{"formula": "Cu", "sg": "Fm-3m", "case": "Mg-Cl pair (Mg on Cu's site and Cl on Cu's site), 108-site supercell", "xc": "RPBE on rescaled r2SCAN geometries", "remark": "the same calculation in r2SCAN missed its lab check on indium's pairs in Cu and Ag", "E_bind for the most energetically favourable geometry found (positive if bound) [eV]": 0.223}